DFT results

At the rVV10 level, monoclinic Sb2OSTe (space group C2/m) shows a hole effective mass m_h* harmonically averaged over directions of 0.319 m_e, a G_H of 14.16 GPa, a VRH Young's modulus of 36.27 GPa, a maximum phonon frequency at Γ (simulation cell) of 527.5 cm^-1 and a Poisson's ratio ν_H in the Hill approximation of 0.281. At the DFT (LDA) level, AgMg2GaS4 (space group I-42m) (remark: doubtful) shows a hole effective mass m_h* harmonically averaged over directions of 0.724 m_e. According to DFT (LDA), rhombohedral ordered Sc0.5Al0.5N (space group R3m) (on the lattice of GaAlN2) (remark: doubtful) has a hole effective mass m_h* harmonically averaged over directions of 3.001 m_e. At the DFT (LDA) level, Al2SnS (space group I-42d) (remark: doubtful) shows a hole effective mass m_h* harmonically averaged over directions of 0.961 m_e. According to MS1, hexagonal Na3Ba3AsSb2 (space group P-62m) has a hole effective mass m_h* harmonically averaged over directions of 0.299 m_e. According to DFT-PBEsol, monoclinic FrKBrCl (space group P2/m) (remark: doubtful) has a hole effective mass m_h* harmonically averaged over directions of 1.389 m_e. At the DFT-r2SCAN level, orthorhombic RbAgH2I4 (space group I222) (remark: doubtful) shows a hole effective mass m_h* harmonically averaged over directions of 1.086 m_e. At the DFT-r2SCAN level, Cs2Y2S3Te (space group P3m1) shows a hole effective mass m_h* harmonically averaged over directions of 0.500 m_e. At the DFT-r2SCAN level, tetragonal KBiSn2O6 (space group P4mm) (remark: doubtful) shows a hole effective mass m_h* harmonically averaged over directions of 1.863 m_e. At the DFT-PBEsol level, tetragonal Cd2GeS4 (space group I-42m) shows a hole effective mass m_h* harmonically averaged over directions of 0.879 m_e. According to DFT-r2SCAN, monoclinic ordered FrCs0.5K1.5Br3 (space group C2/m) has a hole effective mass m_h* harmonically averaged over directions of 1.497 m_e, a maximum phonon frequency at Γ (simulation cell) of 117.0 cm^-1 and a ΔH_mix relative to FrKBr2 (R-3m) and CsKBr2 (R-3m) of 0.451 meV/atom. At the DFT-PBEsol level, orthorhombic Na2H2I3Br (space group Fmm2) (remark: doubtful) shows a hole effective mass m_h* harmonically averaged over directions of 0.712 m_e. According to AM05+U, cubic ordered Mg0.5Zn0.5InF3 (space group Fm-3m) has a hole effective mass m_h* harmonically averaged over directions of 1.418 m_e. At the TASK level, rhombohedral RbAuH2 (space group R-3m) shows a hole effective mass m_h* harmonically averaged over directions of 1.242 m_e. At the DFT-r2SCAN level, monoclinic Mg3AsClI2 (space group Pm) (remark: doubtful) shows a hole effective mass m_h* harmonically averaged over directions of 0.581 m_e. According to TASK, hexagonal KBrF2 (space group P6_3/mmc) has a hole effective mass m_h* harmonically averaged over directions of 2.700 m_e. At the DFT-PBEsol level, BTaO4 (space group F-43m) (remark: doubtful) shows a hole effective mass m_h* harmonically averaged over directions of 1.860 m_e. At the DFT-r2SCAN level, tetragonal LiSr2NSe (space group P4/mmm) shows a hole effective mass m_h* harmonically averaged over directions of 0.791 m_e. At the DFT-r2SCAN level, orthorhombic SrMg3S4 (space group Cmmm) shows a hole effective mass m_h* harmonically averaged over directions of 0.583 m_e. According to DFT-r2SCAN, Cs3SO4F (space group P-43m) (remark: doubtful) has a hole effective mass m_h* harmonically averaged over directions of 2.944 m_e. According to DFT (LDA), monoclinic YGaSi2O7 (space group C2) (remark: doubtful) has a hole effective mass m_h* harmonically averaged over directions of 1.776 m_e. At the rMGGAC level, monoclinic Au2AsPO8 (space group C2) shows a hole effective mass m_h* harmonically averaged over directions of 2.644 m_e. At the DFT-r2SCAN level, tetragonal Li2TlAsO4 (space group I-42m) shows a hole effective mass m_h* harmonically averaged over directions of 1.164 m_e. According to DFT-PBEsol, tetragonal AlB2N2P (space group I-4m2) has a hole effective mass m_h* harmonically averaged over directions of 0.369 m_e, a G_H of 166.3 GPa, a VRH Young's modulus of 397.5 GPa, an elastic tensor component C11 of 472.3 GPa and an elastic tensor component C12 of 33.66 GPa. According to DFT (LDA), rhombohedral CdScSbTe (space group R3m) (remark: doubtful) has a hole effective mass m_h* harmonically averaged over directions of 1.359 m_e. According to DFT-r2SCAN, rhombohedral ordered ScGe0.5Sn0.5O3 (space group R3) has a hole effective mass m_h* harmonically averaged over directions of 2.183 m_e. According to r2SCAN+D4, monoclinic NaAgO2 (space group C2/c) has a hole effective mass m_h* harmonically averaged over directions of 2.533 m_e. According to DFT-r2SCAN, NaHSe (space group Ama2) (remark: doubtful) has a hole effective mass m_h* harmonically averaged over directions of 1.212 m_e. According to MGGAC, triclinic H2InBr5 (space group P1) has a hole effective mass m_h* harmonically averaged over directions of 1.595 m_e. According to DFT-r2SCAN, tetragonal ordered In0.2Al0.8P0.2Sb0.8 (space group I-4) has a hole effective mass m_h* harmonically averaged over directions of 0.238 m_e. At the DFT-r2SCAN level, tetragonal K2MgSnTe4 (space group I-42m) shows a hole effective mass m_h* harmonically averaged over directions of 0.654 m_e. According to r2SCAN+D4, triclinic RbAuSe2O8 (space group P-1) has a hole effective mass m_h* harmonically averaged over directions of 2.554 m_e.